Simulation summary

At the r²SCAN+U level, Sr5Ti4MoO15 (Cmmm) shows a magnetic moment of 0.00 μB/atom.